First-principles data

formula; system; functional; remark; log₁₀ of the uptake selectivity ratio, oxidized TiN over SiO2, at 150 °C; log₁₀ of the uptake selectivity ratio, oxidized TiN over SiO2, at 250 °C; log₁₀ of the uptake selectivity ratio, oxidized TiN over SiO2, at 350 °C
TiN(111) bearing a full monolayer of O on the next N sites, one third of them capped with H, vs. amorphous SiO2 at 4.1 OH/nm²; initial uptake of methoxo(methyl)bis(methylcyclopentadienyl)hafnium with no inhibitor, p_precursor = 10 Pa; transition-state theory on optB88-vdW//r²SCAN+rVV10 (no better than guessing on published processes); "r2SCAN+rVV10 missed its lab check on sticking probabilities; first steps on ideal surfaces, not a film's selectivity; one patch of a glass that a learned potential made; the reference surface relaxed to a lower form; the slab has a lower form; this approach missed its lab check on selectivity; uptake on oxidised TiN may be too low"; -2.7; -3.7; -4.2